Calculated properties

crystal & case & theory & remark & average high-frequency dielectric constant ε$_{∞}$ \\
\hline
tetragonal (P42/nmc) Hf0.5Zr0.5O2 with Sc on 3.12% of the cation sites and F on 1.56% of the anion sites & stress-free, one quasi-random Zr16Hf15ScO63F cell & hybrid DFT (HSE06) & not checked against measurements & 4.56 \\
Y-substituted polar orthorhombic Hf$_{0.25}$Zr$_{0.75}$O$_{2}$ with Y on 6.25% of cation sites and 1.56% of the O sites vacant to compensate it & fully relaxed, single Zr$_{23}$Hf$_{7}$Y$_{2}$O$_{63}$ SQS & DFT (LDA) & not checked against measurements & 5.33 \\
polar orthorhombic (Pca21) Hf0.5Zr0.5O2 with Ga on 3.12% of the cation sites and P on 3.12% of the cation sites & stress-free, one quasi-random Hf15Zr15GaPO64 cell & r2SCAN+rVV10 & not checked against measurements & 4.80 \\
monoclinic HfO$_{2}$, space group P21/c, with Y on 6.25% and P on 6.25% of cation sites & fully relaxed, single Hf$_{28}$Y$_{2}$P$_{2}$O$_{64}$ SQS & DFT-PBEsol & not checked against measurements & 4.75 \\
polar orthorhombic (Pca21) ZrO2 with Y on 3.12% of the cation sites and H on 1.56% of the anion sites & stress-free, one quasi-random Zr31YO63H cell & hybrid DFT (HSE06) & not checked against measurements & 4.67 \\
Sc-substituted polar orthorhombic Hf$_{0.25}$Zr$_{0.75}$O$_{2}$ with Sc on 12.5% of cation sites and 3.12% of the O sites vacant to compensate it & fully relaxed, single Zr$_{21}$Hf$_{7}$Sc$_{4}$O$_{62}$ SQS & DFT (r2SCAN) & not checked against measurements & 4.85 \\
monoclinic Hf$_{0.5}$Zr$_{0.5}$O$_{2}$, space group P21/c, with Y on 6.25% and W on 3.12% of cation sites & fully relaxed, single Zr$_{15}$Hf$_{14}$Y$_{2}$WO$_{64}$ SQS & r2SCAN+rVV10 & not checked against measurements & 4.77 \\
monoclinic Hf$_{0.5}$Zr$_{0.5}$O$_{2}$, space group P21/c, with La on 12.5% and Mo on 6.25% of cation sites & fully relaxed, single Hf$_{13}$Zr$_{13}$La$_{4}$Mo$_{2}$O$_{64}$ SQS & r2SCAN+rVV10 & not checked against measurements; the monoclinic phase is strongly distorted & 4.86 \\